First-principles data

Crystal & Symmetry & Functional & Remark & Alloy formation energy referenced to the Fm-3m phases of calcium and silver [meV/atom] \\
\hline
Ca₃Ag & Pm-3m & GGA-PBEsol & doubtful: the cell and its end members may not have kept one structure & -28.10 \\
CaAg & P4/mmm & r²SCAN & doubtful: it includes the strain energy of another functional's geometry & -285.5 \\